DFT results

Within CCSD(T)//ωB97X-D3(BJ), the gas-phase ion-pair formation e⁻ + BMeCl → BCl⁻ + CH3⁺ + e⁻ (remark: not checked against measurements) is found to have a thermochemical threshold energy at 0 K of 12.54 eV.
the gas-phase dissociative electron attachment e⁻ + EtNH2 → CH2NH2 + CH3⁻ (parent molecule: ethylamine) was studied in PBE0-D3(BJ)//ωB97X-D3(BJ) (remark: not checked against measurements), where its thermochemical threshold energy at 0 K equals 3.44 eV.
Within B2GP-PLYP-D3(BJ)//ωB97X-D3(BJ), the gas-phase electron-impact dissociative ionization Rh(O)H + e⁻ → H⁺ + RhO + 2e⁻ (remark: not checked against measurements) is found to have a thermochemical threshold energy at 0 K of 16.05 eV.
Within PBE0-D3(BJ)//ωB97X-D3(BJ), the gas-phase ion-pair formation e⁻ + Ir(PF3)3 → Ir(PF3)2⁺ + PF3⁻ + e⁻ (remark: not checked against measurements) is found to have a thermochemical threshold energy at 0 K of 9.75 eV.